Computed values

formula	symmetry	case	functional	remark	formation energy [eV]	measured
Al₆PAs₃Sb₂	Cm, No. 8	neutral As vacancy (V_As) (site 3 of 3), supercell size: 36 atoms, reference: pure elements	PET-OMat-S (machine-learned potential)	-	3.8	-
ordered Hf₀.₇₅Ti₀.₂₅N	Pm-3m, No. 221	neutral Ti-on-Hf antisite defect (Ti_Hf), supercell size: 32 atoms, reference: pure elements	DFT-r2SCAN	doubtful	0.1	-
ordered ZnS₀.₅Te₀.₅	P3m1, No. 156	neutral Zn vacancy (V_Zn) (next to 3 S and 1 Te), supercell size: 36 atoms, reference: pure elements	DFT-r2SCAN	doubtful: it includes the strain energy of another functional's geometry	2.1	-
HfTiZr₂O₈	C222, No. 21	neutral Ti self-interstitial (Tiᵢ), supercell size: 36 atoms, reference: pure elements	DFT-r2SCAN	doubtful: it includes the strain energy of another functional's geometry	1.5	-
defect chalcopyrite ZnIn₂Se₄	-	neutral In vacancy (V_In) (site 2 of 2), in-plane strain: -1% biaxial, plane: (001), cell size: 35 atoms, μi = μi(pure element)	DFT-PBE	doubtful: it includes the strain energy of another functional's geometry	3.1	-
TaNbN2	P-6	neutral Ta vacancy (3-fold site), 36-atom cell, from the pure elements	DFT-PBEsol	-	4.9	-
L10 NiZn	P4/mmm	neutral Zn vacancy, under +3% of biaxial strain in the (001) plane, 32-atom cell, Zn-rich	DFT-PBE	-	1.9	-
V2H	I41/amd	neutral H vacancy, 24-atom cell, V-rich	DFT-r2SCAN	-	0.1	-
Hf2SnSiO8	I-4m2	neutral Sn-on-Hf antisite (8-fold site), 24-atom cell, from the pure elements	PET-OMat-S (machine-learned potential)	-	6.6	-
Zr₄CN₃	P4/mmm, No. 123	neutral N vacancy (V_N) (site 2 of 2), in-plane strain: +2.4% biaxial, plane: (001), cell size: 32 atoms, μi = μi(pure element)	DFT (LDA)	doubtful	3.8	-
LiMgAs	F-43m	neutral Li-on-Mg antisite, 48-atom cell, from the pure elements	DFT-r2SCAN	-	0.9	-
Al₂NP	R3m, No. 160	neutral Li interstitial defect (Liᵢ), 28-atom supercell, +0.75% in-plane biaxial strain, (0001)-oriented in the ordered crystal's frame, pure-element reservoirs	MACE-MPA-0 (machine-learned potential)	-	0.0	-
Al₁₃Os₄	P-1, No. 2	neutral Al vacancy (V_Al) (site 4 of 7), Os-rich environment, 34 atoms per supercell	DFT-r2SCAN	-	1.0	-
Hf₃S₄Se₂	P-3m1, No. 164	neutral H interstitial defect (Hᵢ), supercell size: 36 atoms, reference: pure elements	AM05	doubtful: it includes the strain energy of another functional's geometry	0.8	-
TaSi₃C₄	P3m1, No. 156	neutral Ta-on-Si antisite defect (Ta_Si) (site 1 of 3), supercell size: 32 atoms, reference: pure elements	DFT-PBE	-	2.0	-
TlBiS₂	R-3m, No. 166	neutral Bi-on-Tl antisite defect (Bi_Tl), supercell size: 28 atoms, reference: pure elements	MACE-MPA-0 (machine-learned potential)	-	1.0	-
GeSi₂N₄	Cc, No. 9	neutral N vacancy (V_N) (site 3 of 4), supercell size: 28 atoms, reference: pure elements	PET-OMat-S (machine-learned potential)	-	3.6	-
SbAs	R3m, No. 160	neutral C interstitial defect (Cᵢ), As-rich environment, 32 atoms per supercell	DFT-PBEsol	-	3.4	-
GaAl₂Sb₃	P3m1, No. 156	neutral Sb vacancy (V_Sb) (next to 1 Al and 3 Ga), supercell size: 24 atoms, reference: pure elements	DFT-r2SCAN	doubtful: it includes the strain energy of another functional's geometry	3.4	-
trigonal Te	-	neutral lattice vacancy (V_Te), supercell size: 27 atoms, reference: pure elements	LAK	doubtful: it includes the strain energy of another functional's geometry	0.1	Te (P3121): vacancy formation energy 0.8 eV (single crystal, approximate, from quenched-in acceptor concentration attributed to vacancies, quenching)
ordered CdS₀.₅Se₀.₅	R-3m, No. 166	neutral Se-on-S antisite defect (Se_S), supercell size: 28 atoms, reference: pure elements	PBE+D3	doubtful: it includes the strain energy of another functional's geometry	0.3	-
Cs₃P₂Cl₉	P-3m1, No. 164	neutral Cs vacancy (V_Cs) (site 2 of 2), supercell size: 28 atoms, reference: pure elements	DFT-PBEsol	-	4.2	-
Pb2SnSe3	P-3m1	neutral Sn vacancy, 24-atom cell, from the pure elements	MACE-MPA-0 (machine-learned potential)	-	1.3	-
GeSi2	P3m1	neutral Ge vacancy (next to 4 Ge), 48-atom cell, Ge-rich	DFT-PBEsol	doubtful	2.1	-